Calculated properties

r2SCAN+rVV10 run on BaTiO3(110) (P4mm) covered by LaScO3(100) (Pnma) finished: work of interfacial separation = 2.82 J m-2, minimum interfacial distance = 1.96 angstrom, potential step due to the interface dipole = -0.143 eV
r2SCAN+rVV10 with HSE06 band edges run on BiOCl(001) (P4/nmm)/SrTiO3(100) (Pm-3m) finished: valence band step from SrTiO3 to BiOCl = -1.90 eV, conduction band step from SrTiO3 to BiOCl = -1.87 eV
r2SCAN+rVV10 run on LuNbO4(010) (C2/c) covered by CuI(11-20) (P63mc) finished: work of interfacial separation = 0.314 J m-2, minimum interfacial distance = 2.04 angstrom, potential step due to the interface dipole = 0.196 eV
r2SCAN+rVV10 run on Fm-3m PbF2(111) on P63/mmc YSF(0001) finished: work of interfacial separation = 0.895 J m-2, minimum interfacial distance = 2.21 angstrom, potential step due to the interface dipole = -0.685 eV
r2SCAN run on ZrCo2Si2(001) surface in I4/mmm, no. 139, spin-paired calculation finished: surface energy γ = 2.18 J m-2
r2SCAN+rVV10 with HSE06 band edges run on P-3m1 CaMg2N2(0001) on F-43m GaN(110) finished: valence band step from GaN to CaMg2N2 = 0.198 eV, conduction band step from GaN to CaMg2N2 = 0.500 eV
r2SCAN+rVV10 run on Sn(100) bonded to SrF2(111) (remark: this method failed a lab check: a work of adhesion's change between two substrates) finished: work of separation (WoS) = 0.310 J m-2, work of adhesion Wad (at most 2γ_metal) = 0.305 J m-2, wetting angle = 119 deg
r2SCAN+rVV10 run on Ba4N2Br in R-3m finished: DFT (r2SCAN+rVV10) work of adhesion to the magnesium (0001) surface = 1.09 J m-2
r2SCAN+rVV10 run on 1L GeS contacted by TiS2 finished: rigid work of separation = 0.323 J m-2, interlayer distance = 3.07 angstrom, contact work function = 5.91 eV, change in vacuum level upon adsorption of the 2D material = -0.567 eV
r2SCAN+rVV10 with HSE06 band edges run on Pt(111) bonded to TeO2(101) finished: electron barrier height = 2.14 eV
r2SCAN run on NiRhBeSi in Pmmm, no. 47 finished: net magnetization = 0.00 μ_B/atom
r2SCAN+rVV10 run on C2/c Pd5B2(201) on R-3m B(10-11), fit 2 finished: minimum interfacial distance = 1.76 angstrom